DFT results

compound  symmetry  method  result
Sn$_3$Co$_2$  C2/c, #15  r2SCAN meta-GGA  electrons per atom (filled shells, Co 3d) 8.0; band centre from the Fermi level (filled shells, Co 3d) -1.61 eV; electrons per atom (filled shells, Sn 5s) 1.5; band centre from the Fermi level (filled shells, Sn 5s) -7.24 eV; electrons per atom (filled shells, Sn 5p) 2.6; band centre from the Fermi level (filled shells, Sn 5p) -3.19 eV
GaCo$_6$Fe  P-6m2, #187  r2SCAN meta-GGA  electrons per atom (filled shells, Ga 4p) 2.9; band centre from the Fermi level (filled shells, Ga 4p) -4.42 eV
YTaN2  Pnma  r2SCAN meta-GGA  electrons per atom (filled shells, Y 4d) 1.7; band centre from the Fermi level (filled shells, Y 4d) -3.90 eV; electrons per atom (filled shells, Ta 5d) 3.2; band centre from the Fermi level (filled shells, Ta 5d) -3.93 eV; electrons per atom (filled shells, N 2p) 4.1; band centre from the Fermi level (filled shells, N 2p) -4.80 eV
Na$_2$ZnPO$_5$H  P2$_1$/c, #14  r2SCAN meta-GGA  electrons per atom (filled shells, Zn 3d) 9.9; band centre from the valence band top (filled shells, Zn 3d) -3.91 eV; electrons per atom (filled shells, H 1s) 0.3; band centre from the valence band top (filled shells, H 1s) -5.89 eV; electrons per atom (filled shells, P 3p) 1.1; band centre from the valence band top (filled shells, P 3p) -4.51 eV